First-principles data

CoWGe [No. 189], fixed WPdGe cell | PBE | avg. NN distance rNN: 2.533 Å | average distance from the Co site to its 12 nearest neighbors: 2.785 Å
Ta₂YLaO₈ [No. 3], +2.4% biaxial (001) strain at constant perpendicular cell length | PBE | avg. NN distance rNN: 2.019 Å | shortest bond length from Ta to its first coordination sphere: 1.898 Å | maximum first-shell bond length around tantalum: 2.230 Å
ZnPb₂O₃ [No. 99], fixed Sn₂ZnO₃ cell | rev-vdW-DF2 | avg. NN distance rNN: 2.150 Å | average distance from the Pb site to its 4 nearest neighbors: 2.313 Å
MnRb₂Te₂ [No. 72], [001], [100] shear strain component = +3% | PBEsol | avg. NN distance rNN: 3.081 Å | shortest bond length from Mn to its first coordination sphere: 2.713 Å | maximum first-shell bond length around manganese: 2.726 Å
wurtzite gallium(III) phosphide [No. 186], fixed AlP cell | PBEsol | avg. NN distance rNN: 2.366 Å | average distance from the Ga site to its 4 nearest neighbors: 2.368 Å
indium monoselenide, ultrathin sheet, uniaxial strain of +2.4% in the sheet plane, transverse to the shortest primitive vector, no Poisson relaxation | PBE | avg. NN distance rNN: 2.683 Å | vertical distance between the top and bottom atoms: 5.325 Å | shortest bond length from In to its first coordination sphere: 2.683 Å | maximum first-shell bond length around indium: 2.819 Å
trilithium phosphate [No. 31], fixed Li₃VO₄ cell | PBE | avg. NN distance rNN: 1.728 Å | average distance from the P site to its 4 nearest neighbors: 1.569 Å
Ge₂SSe, ultrathin sheet, biaxial strain ε∥ = -2.4% | PBE | avg. NN distance rNN: 2.468 Å | vertical distance between the top and bottom atoms: 2.521 Å | shortest bond length from S to its first coordination sphere: 2.406 Å | maximum first-shell bond length around sulfur: 2.500 Å
NiPtFe₂ [No. 47], fixed Fe₂PtPd cell | PBEsol | avg. NN distance rNN: 2.586 Å | average distance from the Ni site to its 12 nearest neighbors: 2.639 Å
SnTaS₃Se, ultrathin sheet, biaxial strain ε∥ = +1% | PBEsol | avg. NN distance rNN: 2.480 Å | vertical distance between the top and bottom atoms: 2.951 Å | shortest bond length from Ta to its first coordination sphere: 2.351 Å | maximum first-shell bond length around tantalum: 2.656 Å
BiSnCuAu [No. 10], +1.6% [010] uniaxial strain, lateral dimensions fixed | PBE | avg. NN distance rNN: 2.764 Å | shortest bond length from Au to its first coordination sphere: 2.676 Å | maximum first-shell bond length around gold: 2.983 Å
Ni₃Co [No. 139], +3% [001] uniaxial strain, lateral dimensions fixed | PBEsol | avg. NN distance rNN: 2.446 Å | shortest bond length from Co to its first coordination sphere: 2.446 Å | maximum first-shell bond length around cobalt: 2.493 Å
Mo₄S₄SeTe₃ [No. 156], +1% biaxial (0001) strain at constant perpendicular cell length | rev-vdW-DF2 | avg. NN distance rNN: 2.519 Å | shortest bond length from S to its first coordination sphere: 2.432 Å | maximum first-shell bond length around sulfur: 2.446 Å
Nb₃Ti [No. 10], fixed HfNb₃ cell | PBEsol | avg. NN distance rNN: 2.841 Å | average distance from the Ti site to its 14 nearest neighbors: 3.065 Å
AlGa₃PSb₃ [No. 8], [100], [010] shear strain component = +2.4% | PBE | avg. NN distance rNN: 2.537 Å | shortest bond length from Al to its first coordination sphere: 2.416 Å | maximum first-shell bond length around aluminum: 2.704 Å
nickel [No. 225], +2.4% biaxial (111) strain at constant perpendicular cell length | PBE | avg. NN distance rNN: 2.507 Å | shortest bond length from Ni to its first coordination sphere: 2.507 Å | maximum first-shell bond length around nickel: 2.546 Å